DFT results

YGa [Cmcm] | r2SCAN | near-Fermi-level density of states (DOS, window half-width ≈ 0.2 eV): 0.755 states/eV per atom | average Fermi velocity: 3.034 10⁵ m/s | polycrystalline shear modulus in the Voigt-Reuss-Hill approximation: 49.09 GPa | Young's modulus (Voigt–Reuss–Hill average): 120.0 GPa | Poisson's ratio ν_H in the Hill approximation: 0.222 | isotropic aggregate V_P: 4.993 km s⁻¹
AlFeO4 [P2_1/c] | r2SCAN (remark: not the ground state) | calculated density: 4.539 g/cm^3 | average nearest-neighbor distance ⟨d_NN⟩: 1.829 angstrom | lattice parameter a: 5.217 angstrom | lattice parameter b: 4.353 angstrom | cell length c: 5.219 angstrom | angle β between the conventional lattice vectors a and c: 115.0 degrees
SrAgSb [P-6m2] | r2SCAN | enthalpy of formation: -0.86 eV atom⁻¹
MoO2 [R3m] | HSE06+D3(BJ) | calculated band gap: 1.13 eV
CuO2 [R-3m] | r2SCAN+D3(BJ) | lattice parameter a: 2.903 angstrom | cell length c: 11.93 angstrom | calculated density: 5.468 g/cm^3 | average nearest-neighbor distance ⟨d_NN⟩: 1.919 angstrom
TiBaAs2O8 [P-3] | MACE-MPA-0 (machine-learned potential) | lowest q = 0 optical phonon frequency ν_opt (minus sign if imaginary): 47.55 cm⁻¹
Ti2HfSSe5 [P3m1] | HSE06+D3(BJ) (remark: doubtful) | calculated band gap: 0.40 eV
AgHfSi2 [P4/nmm] | HSE06 (remark: doubtful: the k-mesh, or the interpolation on it, may be too coarse) | near-Fermi-level density of states (DOS, window half-width ≈ 0.2 eV): 0.375 states/eV per atom